Simulation summary

[r²SCAN, against HSE06's band edges] InGa3O6 [P-1], In on Ga's site: defect's donor level, below the conduction-band bottom = 3.12 eV, defect's deepest level, from the nearer band edge = 0.64 eV
[r²SCAN, against HSE06's band edges] monoclinic yttrium oxytungstate, Na-for-Y substitution: defect's donor level, below the conduction-band bottom = 3.62 eV, defect's acceptor level, above the valence-band top = 1.39 eV, defect's deepest level, from the nearer band edge = 1.54 eV
[r²SCAN, against HSE06's band edges] ordered CdSn₀.₅Si₀.₅P₂ [I-4], Au-for-Cd substitution: defect's donor level, below the conduction-band bottom = 1.58 eV, defect's acceptor level, above the valence-band top = 0.83 eV, defect's deepest level, from the nearer band edge = 0.83 eV
[r²SCAN, against HSE06's band edges] zirconium tungstate [P2₁3], Sn-for-Zr substitution: defect's donor level, below the conduction-band bottom = 4.06 eV, defect's acceptor level, above the valence-band top = 4.47 eV, defect's deepest level, from the nearer band edge = 1.12 eV
[r²SCAN, against HSE06's band edges] ordered Mg₀.₅Hg₀.₅SiAs₂ [I-4], S interstitial: defect's donor level, below the conduction-band bottom = 1.32 eV, defect's deepest level, from the nearer band edge = 0.17 eV
[r²SCAN, against HSE06's band edges] ordered LiTa₀.₇₅Nb₀.₂₅O₃ [R3], Hf-for-Nb substitution: defect's donor level, below the conduction-band bottom = 4.26 eV, defect's acceptor level, above the valence-band top = 1.05 eV, defect's deepest level, from the nearer band edge = 1.05 eV
[r²SCAN, against HSE06's band edges] diamond-cubic germanium [Fd-3m], substitutional Rh impurity: defect's donor level, below the conduction-band bottom = 0.69 eV, defect's acceptor level, above the valence-band top = 0.31 eV, defect's deepest level, from the nearer band edge = 0.31 eV
[r²SCAN, against HSE06's band edges] yttrium disilicate [P2₁/m], S interstitial: defect's donor level, below the conduction-band bottom = 4.71 eV, defect's acceptor level, above the valence-band top = 3.66 eV, defect's deepest level, from the nearer band edge = 3.41 eV